formula & symmetry & theory & energy relative to the C2221 structure [meV/atom] \\
\hline
stishovite (silicon(IV) oxide) & P42/mnm, no. 136 & LDA & -26.36 \\